Simulation summary

Within r2SCAN meta-GGA, a Ga atom (bonded to 5 O; 3.87 Å from the defect) at an O vacancy holding one H (charge +1; as H on metal; the missing O was bonded to 1 In and 2 Ga; nearest metals Ga at 1.7 Å, Ga at 1.8 Å, In at 2.6 Å, Ga at 3.3 Å and In at 3.7 Å) in indium gallium oxide (amorphous, 1 In per 5 Ga) (remark: not checked against measurements; a learned potential made the glass; without the cell's charged background, about 0.2 eV higher per unit of positive charge; with the core hole its sign may differ) is found to have a ΔEB(Ga 1s, initial state) with respect to the pristine-film Ga average of 0.24 eV and an initial-state Ga 1s core-level shift (CLS) from the same atom's binding energy in the pristine structure of 0.12 eV.
Within r2SCAN meta-GGA, a Ga atom (bonded to 4 O; 3.15 Å from the defect) at interstitial H (charge +1; as a hydroxyl; nearest metals Zn at 2.4 Å, Ga at 2.4 Å, Zn at 2.4 Å, Ga at 2.6 Å and Zn at 3.0 Å) in gallium zinc oxide (amorphous, 1 Ga per 1 Zn) (remark: not checked against measurements; a learned potential made the glass; without the cell's charged background, about 0.2 eV higher per unit of positive charge; with the core hole its sign may differ) is found to have a ΔEB(Ga 1s, initial state) with respect to the pristine-film Ga average of -0.19 eV and an initial-state Ga 1s core-level shift (CLS) from the same atom's binding energy in the pristine structure of 0.07 eV.
Within r2SCAN meta-GGA, a Ga atom (bonded to 6 O; 3.55 Å from the defect) at interstitial H (charge +1; as a hydroxyl; nearest metals Ga at 2.5 Å, Ga at 2.6 Å, Ga at 3.1 Å, Ga at 3.4 Å and Ga at 3.5 Å) in gallium zinc oxide (amorphous, 5 Ga per 1 Zn) (remark: not checked against measurements; a learned potential made the glass; without the cell's charged background, about 0.2 eV higher per unit of positive charge; with the core hole its sign may differ) is found to have a ΔEB(Ga 1s, initial state) with respect to the pristine-film Ga average of 0.07 eV and an initial-state Ga 1s core-level shift (CLS) from the same atom's binding energy in the pristine structure of 0.03 eV.
A Ga atom (bonded to 4 O; 2.92 Å from the defect) at an O vacancy holding one H (charge -1; as H on metal; the missing O was bonded to 1 In, 2 Ga and 1 Zn; nearest metals Ga at 1.8 Å, In at 1.9 Å, Ga at 2.3 Å, Zn at 2.3 Å and Ga at 3.5 Å) in amorphous phase of In-Ga-Zn-O with 3:2:1 cation stoichiometry was studied in r2SCAN meta-GGA (remark: not checked against measurements; a learned potential made the glass; metals trap two of the electrons, and in HSE06 such forms are almost never as stable as charge +1; without the cell's charged background, about 0.2 eV higher per unit of positive charge; with the core hole its sign may differ), where its ΔEB(Ga 1s, initial state) with respect to the pristine-film Ga average equals 0.26 eV and its initial-state Ga 1s core-level shift (CLS) from the same atom's binding energy in the pristine structure equals 0.13 eV.
Within r2SCAN meta-GGA, a Ga atom (bonded to 4 O; 3.70 Å from the defect) at an O vacancy holding one H (charge -1; as H on metal; the missing O was bonded to 3 Ga; nearest metals Ga at 1.5 Å, Ga at 1.7 Å, Ga at 2.1 Å, Zn at 3.6 Å and Ga at 3.6 Å) in gallium zinc oxide (amorphous, 2 Ga per 1 Zn) (remark: not checked against measurements; a learned potential made the glass; metals trap two of the electrons; without the cell's charged background, about 0.2 eV higher per unit of positive charge; with the core hole its sign may differ) is found to have a ΔEB(Ga 1s, initial state) with respect to the pristine-film Ga average of -0.26 eV and an initial-state Ga 1s core-level shift (CLS) from the same atom's binding energy in the pristine structure of -0.10 eV.
Within r2SCAN meta-GGA, a Ga atom (bonded to 4 O; 3.71 Å from the defect) at an O vacancy with one H 3.0 Å away (charge -1; as H on metal; the missing O was bonded to 3 Ga; the metals nearest to the vacant site are Ga at 1.5 Å, Ga at 1.8 Å, Ga at 2.3 Å, Ga at 3.2 Å and Ga at 3.5 Å) in non-crystalline Ga₂O₃ (remark: not checked against measurements; a learned potential made the glass; metals trap two of the electrons; without the cell's charged background, about 0.2 eV higher per unit of positive charge; with the core hole its sign may differ) is found to have a ΔEB(Ga 1s, initial state) with respect to the pristine-film Ga average of 0.21 eV and an initial-state Ga 1s core-level shift (CLS) from the same atom's binding energy in the pristine structure of -0.17 eV.
Within r2SCAN meta-GGA, a Ga atom (bonded to 4 O; 3.67 Å from the defect) at interstitial H (charge -1; as H on metal; nearest metals Ga at 1.5 Å, In at 2.7 Å, Ga at 2.8 Å, Ga at 3.5 Å and Ga at 3.6 Å) in indium gallium oxide (amorphous, 1 In per 2 Ga) (remark: not checked against measurements; a learned potential made the glass; usually not the lowest form at this charge; includes a lasting rearrangement of the glass; without the cell's charged background, about 0.2 eV higher per unit of positive charge; with the core hole its sign may differ) is found to have a ΔEB(Ga 1s, initial state) with respect to the pristine-film Ga average of 0.70 eV and an initial-state Ga 1s core-level shift (CLS) from the same atom's binding energy in the pristine structure of 0.27 eV.
A Ga atom (bonded to 4 O; 2.93 Å from the defect) at an O vacancy holding one H (charge +1; as H on metal; the missing O was bonded to 2 Ga and 1 Zn; nearest metals Ga at 1.8 Å, Zn at 2.2 Å, Ga at 2.9 Å, Zn at 3.1 Å and Zn at 3.2 Å) in amorphous In-Ga-Zn oxide (In:Ga:Zn = 1:1:2) was studied in r2SCAN meta-GGA (remark: not checked against measurements; a learned potential made the glass; includes a lasting rearrangement of the glass; without the cell's charged background, about 0.2 eV higher per unit of positive charge; with the core hole its sign may differ), where its ΔEB(Ga 1s, initial state) with respect to the pristine-film Ga average equals 0.67 eV and its initial-state Ga 1s core-level shift (CLS) from the same atom's binding energy in the pristine structure equals 0.30 eV.
Within r2SCAN meta-GGA, a Ga atom (bonded to 5 O; 3.40 Å from the defect) at an O vacancy holding one H (charge +1; as H on metal; the missing O was bonded to 4 Zn; nearest metals Zn at 1.7 Å, Zn at 2.0 Å, Zn at 2.2 Å, Zn at 2.7 Å and Zn at 3.2 Å) in amorphous Ga-Zn oxide (Ga:Zn = 1:2) (remark: not checked against measurements; a learned potential made the glass; without the cell's charged background, about 0.2 eV higher per unit of positive charge; with the core hole its sign may differ) is found to have a ΔEB(Ga 1s, initial state) with respect to the pristine-film Ga average of 0.16 eV and an initial-state Ga 1s core-level shift (CLS) from the same atom's binding energy in the pristine structure of -0.02 eV.
A Ga atom (bonded to 4 O; 3.90 Å from the defect) at interstitial H (charge -1; as H on metal; nearest metals In at 1.8 Å, In at 2.0 Å, In at 2.1 Å, Ga at 3.2 Å and In at 3.5 Å) in indium gallium oxide (amorphous, 2 In per 1 Ga) was studied in r2SCAN meta-GGA (remark: not checked against measurements; a learned potential made the glass; usually not the lowest form at this charge; without the cell's charged background, about 0.2 eV higher per unit of positive charge; with the core hole its sign may differ), where its ΔEB(Ga 1s, initial state) with respect to the pristine-film Ga average equals 0.20 eV and its initial-state Ga 1s core-level shift (CLS) from the same atom's binding energy in the pristine structure equals 0.00 eV.
Within r2SCAN meta-GGA, a Ga atom (bonded to 5 O; 2.34 Å from the defect) at interstitial H (charge -1; as a hydroxyl; nearest metals Ga at 2.3 Å, In at 2.7 Å, Zn at 2.7 Å, In at 2.9 Å and In at 3.0 Å) in amorphous In-Ga-Zn oxide (In:Ga:Zn = 2:1:3) (remark: not checked against measurements; a learned potential made the glass; the structure isn't a minimum in HSE06; it may ionize in a larger cell; metals trap two of the electrons, and in HSE06 such forms are almost never as stable as charge +1; without the cell's charged background, about 0.2 eV higher per unit of positive charge; with the core hole its sign may differ) is found to have a ΔEB(Ga 1s, initial state) with respect to the pristine-film Ga average of 0.21 eV and an initial-state Ga 1s core-level shift (CLS) from the same atom's binding energy in the pristine structure of 0.14 eV.
Within r2SCAN meta-GGA, a Ga atom (bonded to 4 O; 3.79 Å from the defect) at an O vacancy (charge +2; the missing O was bonded to 1 In, 1 Ga and 1 Zn; nearest metals Zn at 1.9 Å, In at 2.2 Å, Zn at 2.5 Å, Ga at 3.1 Å and Zn at 3.4 Å) in amorphous InGaZnO₄ cooled from the melt at 270 K/ps (remark: not checked against measurements; a learned potential made the glass; includes a lasting rearrangement of the glass; without the cell's charged background, about 0.2 eV higher per unit of positive charge; with the core hole its sign may differ) is found to have a ΔEB(Ga 1s, initial state) with respect to the pristine-film Ga average of 0.11 eV and an initial-state Ga 1s core-level shift (CLS) from the same atom's binding energy in the pristine structure of 0.05 eV.
A Ga atom (bonded to 5 O; 2.50 Å from the defect) at interstitial H (charge +1; as a hydroxyl; nearest metals Ga at 2.4 Å, Ga at 2.5 Å, Ga at 2.5 Å, Zn at 2.6 Å and In at 3.1 Å) in amorphous phase of In-Ga-Zn-O with 1:3:2 cation stoichiometry was studied in r2SCAN meta-GGA (remark: not checked against measurements; a learned potential made the glass; without the cell's charged background, about 0.2 eV higher per unit of positive charge; with the core hole its sign may differ), where its ΔEB(Ga 1s, initial state) with respect to the pristine-film Ga average equals 0.40 eV and its initial-state Ga 1s core-level shift (CLS) from the same atom's binding energy in the pristine structure equals 0.47 eV.
A Ga atom (bonded to 5 O; 3.37 Å from the defect) at an O vacancy with one H 3.1 Å away (charge -1; as H on metal; the missing O was bonded to 1 Ga and 2 Zn; the metals nearest to the vacant site are Zn at 1.6 Å, Ga at 1.6 Å, Zn at 2.2 Å, Zn at 2.6 Å and In at 3.3 Å) in amorphous phase of In-Ga-Zn-O with 2:1:1 cation stoichiometry was studied in r2SCAN meta-GGA (remark: not checked against measurements; a learned potential made the glass; the structure isn't a minimum in HSE06; it may ionize in a larger cell; metals trap two of the electrons, and in HSE06 such forms are almost never as stable as charge +1; without the cell's charged background, about 0.2 eV higher per unit of positive charge; with the core hole its sign may differ), where its ΔEB(Ga 1s, initial state) with respect to the pristine-film Ga average equals -0.42 eV and its initial-state Ga 1s core-level shift (CLS) from the same atom's binding energy in the pristine structure equals -0.03 eV.
Within r2SCAN meta-GGA, a Ga atom (with a share of the trapped electrons; neighbours O at 1.92 and 2.04 Å; nearest metal Zn at 2.68 Å; 2.22 Å from the defect) at an O vacancy holding one H (charge -1; as H on metal; the missing O was bonded to 1 In, 2 Ga and 1 Zn; nearest metals Zn at 2.1 Å, In at 2.2 Å, Ga at 2.2 Å, Ga at 2.8 Å and Zn at 3.1 Å) in amorphous phase of In-Ga-Zn-O with 1:4:1 cation stoichiometry (remark: not checked against measurements; a learned potential made the glass; it may ionize in a larger cell; metals trap two of the electrons, and in HSE06 such forms are almost never as stable as charge +1; without the cell's charged background, about 0.2 eV higher per unit of positive charge; with the core hole its sign may differ) is found to have a ΔEB(Ga 1s, initial state) with respect to the pristine-film Ga average of -0.34 eV and an initial-state Ga 1s core-level shift (CLS) from the same atom's binding energy in the pristine structure of -0.52 eV.
A Ga atom (neighbours O at 1.83, 1.84, 1.87 and 1.92 Å; nearest metal In at 3.09 Å; 3.19 Å from the defect) at an O vacancy (charge +2; the missing O was bonded to 1 In, 2 Ga and 1 Zn; nearest metals In at 2.2 Å, Ga at 2.3 Å, Ga at 2.3 Å, Zn at 2.4 Å and Ga at 3.2 Å) in amorphous phase of In-Ga-Zn-O with 1:2:1 cation stoichiometry was studied in r2SCAN meta-GGA (remark: not checked against measurements; a learned potential made the glass; includes a lasting rearrangement of the glass; without the cell's charged background, about 0.2 eV higher per unit of positive charge; with the core hole its sign may differ), where its ΔEB(Ga 1s, initial state) with respect to the pristine-film Ga average equals 0.63 eV and its initial-state Ga 1s core-level shift (CLS) from the same atom's binding energy in the pristine structure equals 0.47 eV.